Simulation summary

Formula & Symmetry & System & Method & d_min(Cl-Mo) [Å] & off-center displacement of Cl [Å] \\
\hline
Mo & #229 & Si_Mo–Cl_Mo defect pair, 108-site cell, d_pair = 3.25 Å, site-to-site distance 3.15 Å, 2 host neighbors in common & r²SCAN & 2.49 & 0.47 \\